[r2SCAN+rVV10] La3As2S (Immm): bare conduction-electron plasma energy Ep = 3.70 eV, smallest principal Drude plasma energy ħω_p = 3.63 eV, energy of the lowest plasmon mode = 1.22 eV, width of the transparency window above the plasmon = 0.43 eV, total solar absorptance of an opaque surface = 64 %, T_lum (film thickness 10 nm) = 53 %